{"formula": "Hg2GeTe2Se2", "sg": "C2, #5", "case": "Ag interstitial (Ag_i)", "xc": "r2SCAN+rVV10", "remark": "may include the filling of a band", "interstitial silver binding energy [eV]": -0.62}
{"formula": "1:2 ordered perovskite barium zinc tantalate(0001) surface", "xc": "r²SCAN", "specific surface energy [J m⁻²]": 1.00}
{"formula": "Ti2SnO5(010) surface", "sg": "Cmcm, #63", "xc": "r²SCAN", "IP [eV]": 5.62}
{"formula": "Ti8GaC4", "sg": "I4/m, #87", "xc": "r²SCAN", "theoretical density [g cm⁻³]": 4.80, "E_hull (compound itself excluded from the hull) [meV atom⁻¹]": 54, "cohesive energy [eV/atom]": 6.20, "total density of states (TDOS) at EF [per eV per atom]": 0.59}
{"formula": "alpha-gadolinium molybdate", "xc": "HSE", "remark": "the magnetic order is undecided", "largest local moment [μ_B]": 6.90, "magnetization [T]": 0.00, "energy gain of the FM state over the most stable alternative spin configuration [meV per magnetic atom]": 0.0}
{"formula": "Ca4Ni13", "sg": "R-3m", "xc": "r²SCAN", "remark": "the magnetic order is undecided", "net spin moment [μB per atom]": 0.00}
{"formula": "CdFe16Ge7O32", "sg": "Cm, #8", "xc": "r2SCAN+U", "theoretical density [g cm⁻³]": 5.55, "E_hull (compound itself excluded from the hull) [meV atom⁻¹]": 13}
{"formula": "vanadium(II) phosphate", "sg": "R-3m, #166", "xc": "r2SCAN+U", "heat of formation [eV/atom]": -2.43}
{"formula": "L12 Cu3Al", "sg": "Pm-3m", "xc": "r²SCAN", "bulk modulus B [GPa]": 152}
{"formula": "PtRuP8F24", "sg": "Cmm2", "case": "(111) surface", "xc": "r2SCAN+rVV10", "specific surface energy [J m⁻²]": 0.10}
{"formula": "Ca2Cu3TaO6(010) surface", "sg": "C2/m, #12", "xc": "r²SCAN", "specific surface energy [J m⁻²]": 0.74}
{"formula": "V4B11", "sg": "P6/mmm, #191", "xc": "r²SCAN", "net spin moment [μB per atom]": 0.00}
{"formula": "Sc2Hf2Zr3NbN8", "sg": "Cmmm, #65", "xc": "DFT-LDA", "heat of formation [eV/atom]": -2.12}
{"formula": "SrY2Ge2Te", "sg": "Pmmn, #59", "xc": "r²SCAN", "theoretical density [g cm⁻³]": 5.46, "cohesive energy [eV/atom]": 4.50, "total density of states (TDOS) at EF [per eV per atom]": 0.429}
{"formula": "Li3CuS2", "sg": "Ibam, #72", "case": "Cu-site Ni (Ni_Cu)", "xc": "the study of a defect (r2SCAN, along one configuration coordinate)", "Huang–Rhys parameter S of the defect center": 11.9, "width of the acceptor-related luminescence band at room temperature [eV]": 0.38}
{"formula": "Ac3GeS2(010) surface", "sg": "Immm, #71", "xc": "r²SCAN", "specific surface energy [J m⁻²]": 0.63}
{"formula": "CaAu2HfO4", "sg": "C2/c", "xc": "r²SCAN", "mean atomic volume [Å³/atom]": 15.3}
{"formula": "ordered Cd0.25Zn0.75Se", "sg": "P-43m, #215", "xc": "r2SCAN+rVV10", "bulk modulus B [GPa]": 64}
{"formula": "WRu3(10-13) surface", "sg": "P63/mmc, #194", "xc": "r²SCAN", "specific surface energy [J m⁻²]": 2.91}
{"formula": "NaLa5S8", "sg": "I-4, #82", "xc": "r2SCAN+rVV10", "net spin moment [μB per atom]": 0.00}
{"formula": "niobium monoxide", "sg": "Pm-3m, #221", "case": "He interstitial (He_i)", "xc": "r²SCAN", "change in total magnetization of the cell upon insertion of one He atom [μ_B]": 0.00}
{"formula": "YMnB2", "sg": "Pnma, #62", "xc": "r²SCAN", "theoretical density [g cm⁻³]": 5.51, "E_hull (compound itself excluded from the hull) [meV atom⁻¹]": 46, "cohesive energy [eV/atom]": 5.40, "total density of states (TDOS) at EF [per eV per atom]": 0.08}
{"formula": "double perovskite Sr2ScTaO6", "sg": "P21/c, #14", "xc": "r²SCAN", "theoretical density [g cm⁻³]": 6.30, "E_hull (compound itself excluded from the hull) [meV atom⁻¹]": -76, "cohesive energy [eV/atom]": 6.76}
{"formula": "CsCoZr3SiS3", "sg": "R-3m", "xc": "r²SCAN", "mean atomic volume [Å³/atom]": 20.5}
{"formula": "Co2TaSbO6", "sg": "P-3, #147", "xc": "r2SCAN+U+rVV10, for its lowest face", "surface energy γ [J m⁻²]": 0.15, "ionization potential of the surface [eV]": 4.98}
{"formula": "BaZr4N6", "sg": "C2/c, #15", "xc": "r²SCAN", "bulk modulus B [GPa]": 138}
{"formula": "Mn4Ni9Hg6", "sg": "P4/m", "xc": "a learned potential, on slabs that it relaxed and DFT didn't", "⟨γ⟩_Wulff (MLIP-relaxed slabs, not DFT-relaxed) [J m⁻²]": 1.45, "surface area share of the dominant form in the equilibrium morphology (slabs relaxed by ML potential, not DFT) [%]": 33, "equilibrium crystal shape (ECS) flatness (slabs relaxed by ML potential, not DFT)": 1, "elongation of the equilibrium crystal shape from slabs relaxed with a machine-learned potential rather than DFT": 1.16, "Wulff particle sphericity Ψ (surface slabs relaxed by a machine-learning force field, not DFT)": 0.94}
{"formula": "CaLa7Ta7SeO32(100) surface", "sg": "P1, #1", "xc": "r²SCAN", "specific surface energy [J m⁻²]": 0.81}
{"formula": "Zn2GaGeSiAs5", "sg": "C2221, #20", "xc": "DD-r2SCANH with spin-orbit coupling", "DD-r²SCANH direct–fundamental gap difference Eg,dir − Eg [eV]": 0.00}
{"formula": "CuBS2", "sg": "I-42d, #122", "xc": "r²SCAN", "high-frequency dielectric constant ε∞ (r2SCAN)": 7.78}
{"formula": "CsGaTe2", "sg": "C2/c, #15", "xc": "r²SCAN", "heat of formation [eV/atom]": -0.88}
{"formula": "Sc5Ti4N7", "sg": "C2/m, #12", "xc": "r²SCAN", "mean atomic volume [Å³/atom]": 11.9}